Computed values

formula & case & functional & remark & result \\
\hline
initially bare Ru(0001), then modified (added Cl: 1.3 per nm²) & recoil ejection of RuCl from the surface, kick along the outward normal to the group fragment of 1 Ru and 1 Cl as a whole with ligands that it shared with its neighbours, which has 9 Ru-Ru and 2 Cl-Ru bonds to the surface and whose Ru lies 1.95 Å below the highest atom, 0.76 nm² cell at 0 K & DFT-r2SCAN & this method missed its lab check on differences between elements' cohesive energies & frozen-atom removal energy (to take neutral fragment of 1 Ru and 1 Cl far away with every atom frozen) 8.63 eV \\
V_O+F near the a-Al2O3/SnO(001) interface & 2.7 angstroms inside the SnO from interface 1 & r2SCAN+rVV10 & one site in one model; includes a wider rearrangement of the stack; a lower state of another sort isn't counted; not checked against measurements & binding energy of F in the p-type limit (E_F at the SnO VBM, free-atom reference, positive if bound) 4.09 eV; E_b vs. free F atom (E_F = E_v + E_g/2 in SnO, > 0 if bound) 4.09 eV; E_bind(F) (isolated-atom reference, exothermic positive, E_F = E_CBM of SnO) 4.09 eV \\
an extra Zn atom in amorphous Ru72B28 & relaxed from the largest voids, mean over sites & PBEsol on r2SCAN geometries & the same calculation in r2SCAN missed its lab check; a learned potential made the glass; some hops end in hardly any well; single hops understate the barrier to diffusion & energy barrier of the most facile single hop 1.52 eV \\
bare CoSi2(111), ending in a Si-Co-Si trilayer & Br atom (in Br2Si; bonded to Si; one of 2 alike) of reacted SiBr4 (split into Br2Si (on Co and Si) and 2 × Br (on Co and Si)), coverage 0.91 per nm² & r2SCAN+rVV10 & other products may be lower & r(Br-Si) 2.27 Å; height above the topmost non-hydrogen atom of the adsorbate-free surface 2.7 Å \\
Ru substituting for Al at the Σ11 (113)[1-10] symmetric tilt grain boundary in L12 Al3Sc & one solute atom per 1.11 nm² & DFT-PBEsol & not checked against measurements & change in Griffith work of interfacial separation per solute atom (Rice-Wang, negative if embrittling), solute kept at the site where cleavage finds it 0.29 eV \\
amorphous In-Ga-Zn-O (In:Ga:Zn = 1:3:2) & Zn atom (neighbours O at 1.92, 1.97, 2.00 and 2.20 Å; nearest metal Ga at 2.89 Å; 2.12 Å from the defect) at an O vacancy (charge +2; the missing O was bonded to 2 Ga and 1 Zn; nearest metals Ga at 1.9 Å, Zn at 2.1 Å, Ga at 2.6 Å, Ga at 3.2 Å and Zn at 3.3 Å) & LAK on r2SCAN geometries & such values missed their lab check; a learned potential made the glass & ⁶⁷Zn C_Q 57.7 MHz; η (EFG) 0.26 \\
ML PtSe2 atop polar ML CuGaP2Se6 & (√3×√3)R30° on (1×1) supercells, strain on the polar layer, polarization reversed from away from PtSe2 to toward PtSe2 & HSE06 on r2SCAN+rVV10 geometries & not checked against measurements & ΔVBO (PtSe2 VBM − polar-layer VBM) -0.326 eV; change in ΔE_C (E_C of PtSe2 minus E_C of the polar layer) -0.513 eV; change in the average electrostatic potential at the PtSe2 atoms relative to that at the polar-layer atoms 0.421 V \\
OH-terminated α-cristobalite SiO2(101) with 4.9 single Si-OH groups per nm² & band of the O-H stretch of weakly hydrogen-bonded OH bonded to Si (the higher in wavenumber of 2 such; one mode per cell) at the reacting site before the step O-SiMe3* + AlMe2(OiPr) → O-AlMe(OiPr)* + SiMe4 (earlier: SiMe3(NMe2) binds at O-H and loses NMe2 as HNMe2), cell area 1.6 nm² & DFT-PBEsol & - & d_avg of the bonds involved in the stretching mode 0.978 Å \\
the aqueous cleavage of the Si-N bond of Si(OPO(OH)2)(OH)2-NHSiH3 (a cluster model of nitride in phosphoric acid) by HF2⁻ with NH4⁺ & 3 further explicit waters, etchant at 1 mol/L, its parts already together, associative path & ωB97M-V/C-PCM//B3LYP-D4 & this method missed its lab check & Gibbs free energy of the reactant complex relative to the separated reactants at 25 °C 15.1 kJ mol⁻¹; first transition-state free energy with respect to infinitely separated reactants (silicon–fluorine bond formation and hydrogen transfer, 25 °C) 29.0 kJ mol⁻¹; relative Gibbs energy of the intermediate adduct (25 °C, separated reactants taken as zero) -35.9 kJ mol⁻¹; free energy of the second transition state (Si–N bond breaking) relative to the isolated reactants at 25 °C -22.0 kJ mol⁻¹; relative free energy of the product complex (PC) at 25 °C, with the sum of the isolated reactants set to zero -76.0 kJ mol⁻¹ \\
pre-reaction complex of the gas-phase protolysis Al(C2H5)3 + CH3C(O)OH → Al(CH3C(O)O)(C2H5)2 + C2H6 & spin singlet & ωB97X-D3(BJ) & - & H-C bond distance (bond that forms during the reaction) 1.96 Å; MBO(H–C) for the bond formed during the reaction 0.10 \\
aqueous conversion of [Co(C5H7NO4)(H2O)3] (octahedral, quartet, ligand bound by 1 amine N and 2 carboxyl O) to [Co(C5H7NO4)(H2O)5] (octahedral, quartet, ligand bound by 1 carboxyl O) & balanced by liquid water; ligand, in any protonation state: L-glutamate & PBE0-D3(BJ)/SMD//B3LYP-D4 with no outer waters & not checked against measurements & standard Gibbs energy change at 25 °C 37.1 kJ mol⁻¹ \\
a-In-Ga-O (cation ratio In:Ga = 2:1) & O atom (bonded to 3 In and 1 Ga at 2.01 to 2.22 Å), no defects, quench #8 & r2SCAN with semicore states & such values missed their lab check; a learned potential made the glass & nuclear quadrupole coupling constant C_Q of ¹⁷O -2.06 MHz \\